formula	space group	functional	remark	average electron effective mass [m_e]
Pt2CdBaO6	Amm2, #38	DFT (PBEsol)	-	1.18
ZrSi2C3	Pmm2, #25	LAK	-	0.39
Ga3InP2Sb2	C2, #5	r2SCAN meta-GGA	-	0.07
Be2BaP2	I4/mmm, #139	r2SCAN meta-GGA	-	0.52
Ti3Ru3IrRh2Al3	Imm2	HSE06 hybrid DFT	-	0.41
KNaYScTe4	P2/m	PBEsol+D3(BJ)-ATM	doubtful	0.48
HfSe2Br2	P-1, #2	HSE06+D3(BJ)	doubtful	1.40
SrSe3	Pc, #7	MS-PBEl	doubtful	0.38
Ga3B2P5	Imm2, #44	HISS	-	0.31
AsTeBr	P63mc, #186	rMS-RPBEl	-	0.27
FeFrF6	R-3, #148	SCAN+rVV10	doubtful	5.78
Pb6S3Se2Te	C2/m	HSE06 hybrid DFT	doubtful	0.16
TlPtHfLi	F-43m, #216	DFT (PBEsol)	-	1.30
Cd6S5Se	Pmm2, #25	r2SCAN meta-GGA	-	0.14
Zn4CdMgO6	Pmm2, #25	DFT (PBEsol)	-	0.15
Ba4H4IBr3	I4mm	DFT (PBEsol)	-	0.50
BaSbBiO6	P312, #149	HSE06 hybrid DFT	-	0.48
InYF4	C2/c, #15	r2SCAN meta-GGA	-	0.57
BiBa4Cl5	Immm, #71	vdW-DF-C09	doubtful	0.38
AlZn2AgS2O2	Fmm2, #42	LMBJ	-	0.33
YCuBaSe3	P21/m, #11	DFT (PBEsol)	-	0.47
ScYGe2O7	C2, #5	DFT-LDA	-	0.46
In2LiNaO4	I-4, #82	DFT (PBEsol)	-	0.31
Ca4PBr5	C2/m, #12	DFT-LDA	-	0.46
In2Se5S	P1, #1	HLE17	-	0.40
Cd2HgS2Se	I-4m2, #119	EV93	-	0.11
SnPb2Br6	R-3m, #166	rVV10	-	0.39
B4NP2As	Pmm2	TM	doubtful: the gap is so narrow that the bands may be inverted	0.30
Cu2TeCl6	R-3, #148	r²SCAN+D4	-	0.88
CuCsC2	P4/mmm, #123	DFT (PBEsol)	-	0.44
Sn2Ge3Se2TeS2	Cm, #8	DFT (PBEsol)	-	0.18
SnPb3STe3	R3m, #160	r2SCAN meta-GGA	-	0.15